Calculated properties

| Compound | Symmetry | Case | Functional | Remark | Result |
|---|---|---|---|---|---|
| orthorhombic C2Cl4N3P | #63 | at 1 GPa | HSE06+D3 | - | calculated Eg^dir 4.853 eV; direction-averaged hole mass mh (harmonic mean) 1.584 m₀ |
| Ta5Ti3 | Im-3m | - | DFT-LDA | - | DOS near EF (about ±0.2 eV) 1.803 states/eV per atom |
| rhombohedral Ga2AlB2N5 | #160 | at 9 GPa | DFT (r2SCAN) | - | direction-averaged hole mass mh (harmonic mean) 0.733 m₀ |
| monoclinic Rb2PbBr4 (rubidium lead bromide) | #12 | - | r2SCAN+rVV10 | doubtful: it includes the strain energy of another functional's geometry | heat of formation -1.76 eV atom⁻¹ |